According to r2SCAN, Bi2SO6 (space group C2/c) has a hole effective mass (harmonic mean over directions) of 1.350 m₀.
According to r2SCAN, Ti3Zn2Si (space group P4/mmm) (on the lattice of Ti3Zn2Ga) has a ρph(300 K) in the ab plane of 30.21 μΩ-cm, a phonon-limited electrical resistivity ρc at 300 K of 88.52 μΩ-cm, an electron-phonon coupling strength λ of 0.580 and a mean free path of electrons at 300 K of 3.101 nm.
According to HSEsol, HfNi2Si2 (space group I4/mmm) (at 20 GPa) has an average DOS within approximately ±0.2 eV of the Fermi level of 0.329 states/eV per atom.
According to PBEsol+DMFT, MoCo2 (space group Immm) (+2% biaxial strain in the (001) plane) has a maximum PM-phase persistent d-shell moment of 0.443 Bohr magnetons, a maximum short-time (τ = 0) d-shell moment of 1.778 Bohr magnetons and a quasiparticle mass renormalization of 1.727.
At the Stillinger-Weber (force field) level, Hg5Se2Te3 (space group R3m) (+1.5% uniaxial strain along [1-100]) shows a volume of 31.5 A^3/atom.
According to BEEF-vdW, Li4NiZn3 (space group P4/mmm) (on the lattice of Mg4NiZn3) has an average DOS within approximately ±0.2 eV of the Fermi level of 0.474 states/eV per atom.
According to LDA, MgYAuGa (space group F-43m) has a ΔHf of -0.71 eV atom⁻¹.
At the PET-MAD-S 1.6 (machine-learned potential) level, YLuF2Cl4 (space group C2) shows a polycrystalline transverse sound velocity of 2.346 km/s and a θD^el of 288.4 K.
According to r2SCAN, Pb3SnSe4 (space group C2/m) has an average distance from the Se site to its 6 nearest neighbors of 3.070 Å.
At the PBEsol level, In4Al2AsP5 (space group P3m1) shows a ΔHf of -0.30 eV atom⁻¹.
At the HISS+SOC level, ScBiO3 (space group Cc) (-1.5% biaxial strain in the (100) plane) shows a calculated bandgap energy of 3.87 eV.
At the rev-vdW-DF2 level, Ti2CoH2 (space group I4/mmm) shows a ΔHf of -0.44 eV atom⁻¹.
At the HSE06 level, PdAuIn2 (space group P-3m1) (-3% biaxial strain in the (0001) plane) shows a lowest optical phonon frequency at Γ (imaginary shown as negative) of 91.38 cm-1.
At the HSE06+D3(BJ) level, VNICl3 (space group P-1) (remark: without LO-TO splitting) shows a maximum zone-center phonon frequency (no LO-TO splitting) of 1123 cm-1.
According to TASK, RbYSnBr6 (space group P312) (on the lattice of RbScSnBr6) has a calculated Eg^dir of 4.702 eV.
At the PBEsol level, AlB3As4 (space group R3m) shows a lowest optical phonon frequency at Γ (imaginary shown as negative) of 66.98 cm-1.